Calculated properties

Q: What does ωB97M-V//ωB97X-D3(BJ) give for the gas-phase dissociation Se(NHMe)(NEtMe) → Se(NHMe) + NEtMe (remark: not checked against measurements)?
A: The bond dissociation energy at 0 K is 1.81 eV.

Task: estimate the CCSD(T)//ωB97X-D3(BJ) result for the gas-phase dissociation PCl2(NEt2) → PCl(NEt2) + Cl (remark: not checked against measurements).
Answer: bond dissociation energy at 0 K 3.48 eV

Task: estimate the r2SCAN-D4//ωB97X-D3(BJ) result for the gas-phase dissociation W(O)Et4 → W(O)Et3 + C2H5 (remark: not checked against measurements).
Answer: bond dissociation energy at 0 K 1.71 eV

Q: What does r2SCAN-D4//ωB97X-D3(BJ) give for the gas-phase dissociation Pt(OH)(Me-amd) → Pt(Me-amd) + OH (Me-amd: N,N'-dimethylacetamidinato) (remark: not checked against measurements)?
A: The bond dissociation energy at 0 K is 4.35 eV.